- Ba3SrAu2 (space group C2/m): r²SCAN+rVV10 field gradient's asymmetry (Sr) 0.04
- KEuHgBi (space group F-43m): r²SCAN+U Curie Weiss temperature -22 K
- AgAlSe2(101)/MgGeAs2(101), coincidence cell 2: r²SCAN+rVV10 with dielectric-dependent hybrid r²SCAN band edges (remark: this method missed its lab check) conduction offset (film less substrate) 0.12 eV
- Li4MnPtO6 (space group C2): r²SCAN+SOC magnetic anisotropy constant 0.019 MJ/m³, magnetic anisotropy energy 0.013 meV per magnetic atom
- RbAgOsCl6 (space group P1): r²SCAN+rVV10 mean electron effective mass 6.60 electron masses
- CsTlSe4 (space group Cm): r²SCAN+rVV10 shifted to the HSE06 gap refractive index at long wavelengths 5.05, refractive index at 589 nm 2.83
- GaAl2Sb3 (space group Cc), native aluminum interstitial, growth conditions giving the lowest defect formation energy: r²SCAN+rVV10 with HSE06 band edges (remark: further charges may be stable) formation energy with Fermi level at valence band top (charge +2) 1.80 eV, formation energy with Fermi level at valence band top (charge +1) 0.98 eV, formation energy with Fermi level at valence band top (charge 0) 2.54 eV
- GaSe/Bi2Se3 heterobilayer: HSE06 with a spin-orbit shift theoretical lower sheet's gap 0.792 eV, theoretical upper sheet's gap 2.983 eV
- Li4TaVO6 (space group C2): r²SCAN+SOC orbital moments (spins along [1 −0.13 0.75], V) -0.029 μB, orbital moments (spins along [0.38 1 0.21], V) -0.030 μB
- BaMoN3 (space group C2/m): r²SCAN shifted to the HSE06 gap direct absorption at 589 nm 24 per μm
- FeNi6As (space group P4/mmm): r²SCAN+SOC magnetic anisotropy constant 0.51 MJ/m³, magnetic anisotropy energy 0.047 meV per magnetic atom, magnetic anisotropy field 1.4 T, magnetic hardness parameter 0.90, bound on the energy product 158 kJ/m³
- Sc2TiCo2 (space group C2/c): r²SCAN+SOC magnetic anisotropy constant 0.017 MJ/m³, magnetic anisotropy energy 0.0044 meV per magnetic atom
- Bi2Te2Se(0001)/trigonal La2O3(0001): r²SCAN+rVV10 with HSE06 band edges (remark: this method missed its lab check) conduction offset (film less substrate) -4.11 eV
- Rb2FeSe2 (space group Ibam): r²SCAN+rVV10 shifted to the HSE06 gap Abbe number 5.7
- ordered Ba0.5Ca0.5O2 (space group P-1), p-type carriers: HSE06+SOC highest power factor over relaxation time (300 K) 27 ×10¹⁰ W/(m K² s), highest power factor over relaxation time (600 K) 47 ×10¹⁰ W/(m K² s), highest power factor over relaxation time (900 K) 53 ×10¹⁰ W/(m K² s)
- Nb2O(PO4)2 (space group Cmce): r²SCAN shifted to the HSE06 gap direct absorption at 589 nm 34 per μm
- BaB2S3O13 (space group Pnma), at 300 K: DFT (r2SCAN) frequency below which heat is carried (90%) 416 cm-1
- SrMg8Ir4 (space group I4/mmm): DFT (r2SCAN) field gradient Vzz (Ir) -41.1 ×10²¹ V/m², field gradient's asymmetry (Ir) 0.23
- Ca6PtBi2 (space group P-62m): r²SCAN+rVV10 field gradient Vzz (Pt) 18.1 ×10²¹ V/m², field gradient's asymmetry (Pt) 0.00
- Cu2GeO3 (space group Cc), p-type carriers: HSE06+SOC highest power factor over relaxation time (300 K) 10 ×10¹⁰ W/(m K² s), highest power factor over relaxation time (600 K) 17 ×10¹⁰ W/(m K² s), highest power factor over relaxation time (900 K) 19 ×10¹⁰ W/(m K² s)
- Hf3O3N2 (space group Cm), nitrogen-on-oxygen antisite defect, at (0.17, 0, 0.87), Wyckoff 2a: r²SCAN with HSE06 band edges (remark: further charges may be stable) transition level above valence band (0/-1) 0.49 eV, transition level below conduction band (0/-1) 3.94 eV
- La5Au2In (space group I4/mcm): DFT (r2SCAN) field gradient Vzz (Au) -8.94 ×10²¹ V/m², field gradient's asymmetry (Au) 0.99, quadrupole coupling size (Au) 118 MHz, highest NQR line (Au) 68.0 MHz
- MnNi4Pt (space group Cmmm): r²SCAN+SOC orbital moments (spins along b, Mn) 0.028 μB, orbital moments (spins along b, Pt) 0.034 μB, orbital moments (spins along a, Mn) 0.023 μB, orbital moments (spins along a, Pt) 0.073 μB
- Mg5HfIr6 (space group Cmmm): DFT (r2SCAN) field gradient Vzz (Hf) -1.12 ×10²¹ V/m², field gradient's asymmetry (Hf) 0.25, quadrupole coupling size (Hf) 91.3 MHz, highest NQR line (Hf) 19.4 MHz
- Rh8Zn5B4 (space group Cmmm), negative charge carriers (e⁻): r²SCAN+SOC (remark: The undoped crystal's own electrons and holes change the coefficient by 10 μV/K or more up to 10²¹ per cm³ at 300 K, up to 10²¹ at 600 K and up to 10²¹ at 900 K, and the second set's often at heavier doping and lower temperature too. Those values, of which some even have their sign reversed, hang on the overlap, and on giving electrons and holes the same relaxation time. r2SCAN can close a real gap) Seebeck coefficient at 300 K (doping 1e+20 per cm³) 3 μV/K
- BaHfN2 (space group P4/nmm), substitutional lanthanum impurity at the barium site, growth conditions giving the lowest defect formation energy: r²SCAN with HSE06 band edges (remark: further charges may be stable) formation energy with Fermi level in mid gap -0.53 eV
- Hf2Fe (space group I4/mcm): r²SCAN+SOC orbital moments (spins along a, Fe) 0.020 μB
- RbCeHg2I8 (space group P-1): r²SCAN+U quadrupole coupling size (Hg) 289 MHz, highest NQR line (Hg) 162 MHz
- W3Be gate on a-SiO2: DFT (r2SCAN) (remark: a learned potential made the glass) unrelaxed work of separation 1.589 J/m²
- IGZO (space group R3m), substitutional tungsten impurity at the zinc site, growth conditions giving the lowest defect formation energy: r²SCAN with HSE06 band edges (remark: further charges may be stable) formation energy with Fermi level in mid gap -2.74 eV
- Ti2CrSi2 (space group P4/mbm): r²SCAN+SOC orbital moments (spins along c, Ti) -0.009 μB, orbital moments (spins along c, Cr) -0.003 μB, orbital moments (spins along a, Cr) -0.008 μB
- lutetium digermanate (space group P-1), substitutional magnesium impurity at the lutetium site, Wyckoff 2i, x = 0.23, y = 0.45, z = 0.24, growth conditions giving the defect its lowest formation energy: r²SCAN with HSE06 band edges (remark: further charges may be stable) formation energy with Fermi level in mid gap 0.37 eV